Computed values

Formula, Symmetry, Functional, Result
GaSbY₂, Cmcm, r2SCAN+rVV10, unscreened Drude plasma energy 2.43 eV; smallest principal Drude plasma energy ħω_p 1.31 eV; lowest plasmon energy ħω_pl 14.26 eV; solar-weighted absorptance of an optically thick sample 57 %; luminous transmittance of a 10 nm thick film 31 %; hyperbolic spectral bandwidth Δ(ħω) 0.00 eV
Y5Bi, Cmmm, r2SCAN, unscreened Drude plasma energy 2.56 eV; smallest principal Drude plasma energy ħω_p 2.37 eV; lowest plasmon energy ħω_pl 12.88 eV; Q_LSP (−ε′/ε″) at 633 nm 0.10; solar-weighted absorptance of an optically thick sample 45 %; luminous transmittance of a 10 nm thick film 33 %
Al₄Nb₃Ti, Pmn2₁, r2SCAN, unscreened Drude plasma energy 2.12 eV; smallest principal Drude plasma energy ħω_p 1.69 eV; lowest plasmon energy ħω_pl 17.85 eV; solar-weighted absorptance of an optically thick sample 44 %; luminous transmittance of a 10 nm thick film 19 %; hyperbolic spectral bandwidth Δ(ħω) 0.00 eV
CuScZn, Amm2, r2SCAN, unscreened Drude plasma energy 3.48 eV; smallest principal Drude plasma energy ħω_p 2.44 eV; lowest plasmon energy ħω_pl 13.03 eV; Q_LSP (−ε′/ε″) at 633 nm 0.56; solar-weighted absorptance of an optically thick sample 37 %; luminous transmittance of a 10 nm thick film 34 %
gold diantimonide, Pnnm, r2SCAN+rVV10, unscreened Drude plasma energy 5.31 eV; smallest principal Drude plasma energy ħω_p 4.62 eV; lowest plasmon energy ħω_pl 15.52 eV; Q_LSP (−ε′/ε″) at 633 nm 0.10; solar-weighted absorptance of an optically thick sample 37 %; luminous transmittance of a 10 nm thick film 14 %
LaRhSb, P63/mmc, r2SCAN+rVV10, unscreened Drude plasma energy 3.96 eV; smallest principal Drude plasma energy ħω_p 3.19 eV; lowest plasmon energy ħω_pl 12.74 eV; solar-weighted absorptance of an optically thick sample 49 %; luminous transmittance of a 10 nm thick film 38 %; hyperbolic spectral bandwidth Δ(ħω) 0.00 eV
Ta3Al, Cmcm, r2SCAN, unscreened Drude plasma energy 2.90 eV; smallest principal Drude plasma energy ħω_p 2.62 eV; lowest plasmon energy ħω_pl 20.80 eV; solar-weighted absorptance of an optically thick sample 41 %; luminous transmittance of a 10 nm thick film 19 %; hyperbolic spectral bandwidth Δ(ħω) 0.00 eV
AgIr₃La₂Sn₄, P-4m2, r2SCAN, unscreened Drude plasma energy 3.74 eV; smallest principal Drude plasma energy ħω_p 1.88 eV; lowest plasmon energy ħω_pl 13.95 eV; Q_LSP (−ε′/ε″) at 633 nm 0.10; solar-weighted absorptance of an optically thick sample 43 %; luminous transmittance of a 10 nm thick film 37 %
Ga₂Ni₅Sb, I4/mmm, r2SCAN, unscreened Drude plasma energy 3.98 eV; smallest principal Drude plasma energy ħω_p 3.36 eV; lowest plasmon energy ħω_pl 17.25 eV; Q_LSP (−ε′/ε″) at 633 nm 0.47; solar-weighted absorptance of an optically thick sample 38 %; luminous transmittance of a 10 nm thick film 34 %
Mg₂Pd₉Sb, P4/mmm, r2SCAN, unscreened Drude plasma energy 4.08 eV; Q_LSP (−ε′/ε″) at 633 nm 0.29; solar-weighted absorptance of an optically thick sample 35 %; luminous transmittance of a 10 nm thick film 20 %; hyperbolic spectral bandwidth Δ(ħω) 0.00 eV; average interband contribution to Im(ε) in the 800–2500 nm range 46
Rb2KZnF6, I4/m, r2SCAN, unscreened Drude plasma energy 0.94 eV; lowest plasmon energy ħω_pl 0.74 eV; photon-energy span of the clear window above the plasmon 0.43 eV; solar-weighted absorptance of an optically thick sample 90 %; luminous transmittance of a 10 nm thick film 97 %; hyperbolic spectral bandwidth Δ(ħω) 0.13 eV
BaPt2BiSb, P21/m, r2SCAN+rVV10, unscreened Drude plasma energy 3.94 eV; smallest principal Drude plasma energy ħω_p 2.66 eV; lowest plasmon energy ħω_pl 11.94 eV; Q_LSP (−ε′/ε″) at 633 nm 0.28; solar-weighted absorptance of an optically thick sample 44 %; luminous transmittance of a 10 nm thick film 42 %